## CaCu2Si (calcium copper silicide) (#166)
GGA-PBEsol results
remark: without LO-TO splitting
top optical phonon: 344 cm-1

## intermetallic ZrTiPd (#123)
EAM (force field) results
remark: doubtful: it relaxed to a cell whose proportions differ from the given one's by over 8%; without LO-TO splitting
top optical phonon: 233 cm-1

## ordered Hf0.5Ti1.5CN (#160)
GGA-PBEsol results
remark: without LO-TO splitting
top optical phonon: 701 cm-1

## intermetallic CoNi3Cu2 (#156)
PET-OMat-S (machine-learned potential) results
remark: without LO-TO splitting
top optical phonon: 289 cm-1

## Ge5Si (#4)
GGA-PBEsol results
remark: without LO-TO splitting
top optical phonon: 387 cm-1

## BaLaPd2Sb2 (P-3m1)
MACE-MPA-0 (machine-learned potential) results
remark: without LO-TO splitting
top optical phonon: 154 cm-1

## TaCuGe (tantalum copper germanide) (#62)
PET-OMAD-S (machine-learned potential) results
remark: without LO-TO splitting
top optical phonon: 268 cm-1

## Ag3TeSe4 (#31)
GGA-PBEsol results
remark: without LO-TO splitting
top optical phonon: 173 cm-1

## Sr2MgRhO6 (I4/m)
MACE-MPA-0 (machine-learned potential) results
remark: not the ground state; without LO-TO splitting
top optical phonon: 660 cm-1

## Pd7ZnSb2As2 (I4/mmm)
SevenNet-0 (machine-learned potential) results
remark: without LO-TO splitting
top optical phonon: 251 cm-1

## intermetallic Zr3Mn2Au (#123)
SevenNet-l3i5 (machine-learned potential) results
remark: without LO-TO splitting
top optical phonon: 222 cm-1

## SrAl2TiO6 (strontium aluminum titanium oxide) (#15)
MACE-MPA-0 (machine-learned potential) results
remark: without LO-TO splitting
top optical phonon: 804 cm-1